First-principles data

crystal	case	theory	remark	principal ¹³C hyperfine value (smallest in size) [MHz]	principal ¹³C hyperfine value (middle in size) [MHz]	principal ¹³C hyperfine value (largest in size) [MHz]	core-polarization part of the isotropic ¹³C hyperfine coupling [MHz]
4H-silicon carbide	nearest-neighbor S_{C}–N_{i} pair, 4H polytype, charge 0, spin 1/2, on the hexagonal site of C, about C1 symmetry, nucleus: C with 4 Si at 1.86 to 1.90 Å, 1.86 Å from the atom with the most spin	HSE06	this charge is never the stable one; rough, as it's sensitive to the k-mesh	25.1	25.3	31.3	-0.50